Task: estimate the PET-MAD-S 1.6 (machine-learned potential) result for the gallium bismuth antimonide Ga2BiSb (P-4m2, No. 115) (P-4m2 configuration, 33% heteroatomic pairs).
Answer: E_form -0.1 eV/atom

Q: What does r2SCAN meta-GGA give for the cadmium nitride Cd2N (Pbcn, No. 60)?
A: The E_form is 0.5 eV/atom.

Task: estimate the PET-OMat-S (machine-learned potential) result for the hafnium zinc carbide Hf2ZnC (P6_3/mmc, No. 194).
Answer: E_form -0.6 eV/atom

Q: What does optB88-vdW give for the lutetium silicide LuSi2 (I4_1/amd, No. 141)?
A: The E_form is -0.3 eV/atom.

Q: What does HSE06 hybrid DFT give for intermetallic ZrTaV4 (Cm, No. 8)?
A: The E_form is 0.0 eV/atom.

Task: estimate the r2SCAN meta-GGA result for BePb5S3Se3 (P3m1, No. 156).
Answer: E_form -0.5 eV/atom

Task: estimate the r2SCAN+D3(BJ) result for C7H4I2Se (P2_1/m, No. 11).
Answer: E_form 0.2 eV/atom

Q: What does DFT-LDA give for intermetallic ZrIrCuAl (P-43m, No. 215)?
A: The E_form is -0.6 eV/atom.

Task: estimate the DFT-LDA result for Sb2Ga2P3As (P3m1) (remark: doubtful: it includes the strain energy of another functional's geometry).
Answer: E_form 0.1 eV/atom

Q: What does DFT (PBEsol) give for intermetallic Fe3Al2Sn (P-3m1, No. 164)?
A: The E_form is -0.2 eV/atom.

Task: estimate the rVV10 result for Ba2SnTe3 (P-3m1) (remark: doubtful: it includes the strain energy of another functional's geometry).
Answer: E_form -1.3 eV/atom

Q: What does HSE06 hybrid DFT give for intermetallic CoNi2Zn (P4/mmm, No. 123) (remark: doubtful: it includes the strain energy of another functional's geometry)?
A: The E_form is -0.1 eV/atom.